DFT results

Within r2SCAN, Mg2Pd3In3 (space group R-3m) is found to have a net magnetic moment of 0.0 μB per atom.
Within r2SCAN, BaMg2Sb2 (space group P-3m1) is found to have a net magnetic moment of 0.0 μB per atom.
Within HSE06+D3, Sn2TeI2 (space group R-3m) is found to have a net magnetic moment of 0.0 μB per atom.
Within r2SCAN+rVV10, inverse perovskite Ba3PbO (space group Pm-3m) is found to have a net magnetic moment of 0.0 μB per atom.
Ca3Al2GeAs (space group Imm2) was studied in r2SCAN, where its net magnetic moment equals 0.0 μB per atom.
TiNbGa (space group P6_3/mmc) was studied in r2SCAN, where its net magnetic moment equals 0.0 μB per atom.
Within r2SCAN, SrAuZn3 (space group I4mm) is found to have a net magnetic moment of 0.0 μB per atom.
Within HSE06, Ba8Zr3Sb4O24 (space group I4/mmm) is found to have a net magnetic moment of 0.0 μB per atom.